Simulation summary

Mo5S7SeTe2 (space group Cm); rev-vdW-DF2; CBM effective mass 0.70 mₑ
La₂PdAl₆ (space group P3̄m1), (101̄0) facet, 21.0-Å-thick slab; r²SCAN; work function Φ 3.02 eV